{"formula": "AlInSb2", "sg": "P4/mmm", "xc": "DFT (PBEsol)", "alloy formation enthalpy from the Fm3̄m parent compounds InSb and AlSb [meV/atom]": 31.45}
{"formula": "cubic aluminum indium antimonide Al₃InSb₄", "sg": "Pm3̄m, no. 221", "xc": "r2SCAN+D4", "remark": "doubtful: it includes the strain energy of another functional's geometry", "alloy formation enthalpy from the Fm3̄m parent compounds InSb and AlSb [meV/atom]": 29.52}